Calculated properties

## gas-phase electron-impact dissociative ionization BH(PH3) + e⁻ → PH3⁺ + BH + 2e⁻
CCSD(T)//ωB97X-D3(BJ) results
remark: not checked against measurements
thermodynamic energy threshold E_thr at 0 K: 10.48 eV

## the gas-phase dissociative ionization e⁻ + InMe2(NCO) → InMe2⁺ + NCO + 2 e⁻
CCSD(T)//ωB97X-D3(BJ) results
remark: not checked against measurements
thermodynamic energy threshold E_thr at 0 K: 10.10 eV

## the gas-phase dissociative ionization e⁻ + HfCp(OH)2 → Hf(OH)2 + Cp⁺ + 2 e⁻
PBE0-D3(BJ)//ωB97X-D3(BJ) results
remark: not checked against measurements
thermodynamic energy threshold E_thr at 0 K: 12.56 eV

## gas-phase EI fragmentation pathway TiCl3Br + e⁻ → TiCl3 + Br⁺ + 2e⁻
PBE0-D3(BJ)//ωB97X-D3(BJ) results
remark: not checked against measurements
thermodynamic energy threshold E_thr at 0 K: 14.89 eV

## gas-phase dissociative electron attachment e⁻ + ZnEt(OH) → Zn(OH)⁻ + C2H5
ωB97M-V//ωB97X-D3(BJ) results
remark: not checked against measurements
thermodynamic energy threshold E_thr at 0 K: 1.42 eV

## gas-phase Se(OH)⁺ production via e⁻ + Se(OH)2 → Se(OH)⁺ + OH + 2e⁻
ωB97M-V//ωB97X-D3(BJ) results
remark: not checked against measurements
thermodynamic energy threshold E_thr at 0 K: 11.97 eV

## H-atom loss on electron ionization of gaseous TeH(SH) (products: Te(SH)⁺ + H + 2 e⁻)
ωB97M-V//ωB97X-D3(BJ) results
remark: not checked against measurements; a ground state's spin is unsure
thermodynamic energy threshold E_thr at 0 K: 11.10 eV

## gas-phase dissociative ionization e⁻ + IrMe(CO) → IrMe⁺ + CO + 2 e⁻
r2SCAN-D4//ωB97X-D3(BJ) results
remark: not checked against measurements; includes a large, rough spin-orbit shift
thermodynamic energy threshold E_thr at 0 K: 10.91 eV

## dissociative electron capture by SeH(CF3) in the gas phase giving SeH + CF3⁻
B2GP-PLYP-D3(BJ)//ωB97X-D3(BJ) results
remark: not checked against measurements
thermodynamic energy threshold E_thr at 0 K: 0.96 eV

## dissociative electron attachment to gas-phase InCl(PH3) yielding In(PH3)⁻ + Cl
CCSD(T)//ωB97X-D3(BJ) results
remark: not checked against measurements
thermodynamic energy threshold E_thr at 0 K: 4.12 eV

## the gas-phase dissociative electron attachment e⁻ + GeH(OMe) → Ge(OMe)⁻ + H
CCSD(T)//ωB97X-D3(BJ) results
remark: not checked against measurements
thermodynamic energy threshold E_thr at 0 K: 2.24 eV

## gas-phase dissociative ionization e⁻ + SnMeCl3 → SnCl3⁺ + CH3 + 2 e⁻
PBE0-D3(BJ)//ωB97X-D3(BJ) results
remark: not checked against measurements
thermodynamic energy threshold E_thr at 0 K: 11.50 eV

## dipolar dissociation (DD) channel e + CoOI2 → I⁻ + [CoOI]⁺ + e (gas phase, rearranged cation)
PBE0-D3(BJ)//ωB97X-D3(BJ) results
remark: not checked against measurements; a ground state's spin is unsure; an electronic state is unsure
thermodynamic energy threshold E_thr at 0 K: 7.25 eV

## gas-phase dissociative ionization e⁻ + GeMeI2 → GeI2 + CH3⁺ + 2 e⁻
ωB97M-V//ωB97X-D3(BJ) results
remark: not checked against measurements
thermodynamic energy threshold E_thr at 0 K: 11.16 eV

## gas-phase dissociative ionization e⁻ + WF5(OtBu) → WF5⁺ + OtBu + 2 e⁻
PBE0-D3(BJ)//ωB97X-D3(BJ) results
remark: not checked against measurements
thermodynamic energy threshold E_thr at 0 K: 13.03 eV

## gas-phase dissociative electron attachment e⁻ + CuCp(OH2) → CuCp⁻ + H2O
ωB97M-V//ωB97X-D3(BJ) results
remark: not checked against measurements; a structure keeps a stray imaginary mode
thermodynamic energy threshold E_thr at 0 K: 0.11 eV